Q: What does DD-r²SCANH give for SbGaCl6 [C2]?
A: The calculated smallest direct gap is 5.107 eV and the median energy of the optical transitions is 8.858 eV.